Simulation summary

With optB88-vdW//rev-vdW-DF2, we obtain for the reaction Ru(tmm)* → Ru* + tmm* on Ru(10-11) (tmm: trimethylenemethane) (remark: this method puts whole depositions too far uphill) a reaction energy (each species adsorbed separately) of -0.09 eV.

Calculations on the etch step *Mo + *Br → MoBr(g) (the Mo is an adatom, and takes Br from the terrace) on (110) surface of molybdenum carrying 0.9 Br per nm² on the terrace (1.12 nm² supercell) with RPBE//r2SCAN+rVV10 (remark: not checked against measurements) yield a reaction energy (to the adsorbed products, before desorption) of 0.46 eV.